C (Fd-3m), interstitial C next to interstitial C, charge 0, C1 symmetry, local vibrational mode: the 3rd highest of 5 found about its light atoms, mostly of atoms other than the defect's C and C
functional: r²SCAN
remark: the defect has a further local mode, which wasn't calculated
harmonic frequency: 1736 cm-1
harmonic frequency with both ¹²C atoms of the defect replaced by ¹³C: 1730 cm-1
wavenumber ν̃ in the harmonic approximation (C-13 replacing one C-12 atom 1.28 Å away from the defect's C): 1704 cm-1